Computed values

r2SCAN meta-GGA gives Cu4S6SiSn (Cm, monoclinic) (remark: without LO-TO splitting) a maximum zone-center phonon frequency (no LO-TO splitting) of 523 cm-1.
HSE06 hybrid DFT predicts that ordered Cd0.75Hg0.25Se (I-42m, tetragonal) (remark: without LO-TO splitting) has a maximum zone-center phonon frequency (no LO-TO splitting) of 187 cm-1.
GGA-PBEsol gives Mg4Se2Te3Zn (I-4m2, tetragonal) (remark: without LO-TO splitting) a maximum zone-center phonon frequency (no LO-TO splitting) of 305 cm-1.
GGA-PBEsol gives NiSbZr (P63mc, hexagonal) (remark: without LO-TO splitting) a maximum zone-center phonon frequency (no LO-TO splitting) of 212 cm-1.